DFT results

Q: What does PBEsol give for Hᵢ⁰ in α-VSO₅ (P4/n, No. 85) (28-atom cell) (remark: doubtful: two programs disagree under PBEsol)?
A: The largest spin moment on one atom is 1.098 μB.

Task: estimate the MACE-MPA-0 (machine-learned potential) result for TaNb₅As₃P₃ (Cm, No. 8).
Answer: shear modulus (Hill average) 105.0 GPa, Young's modulus (Hill average) 267.9 GPa and Poisson's ratio (Hill average) 0.276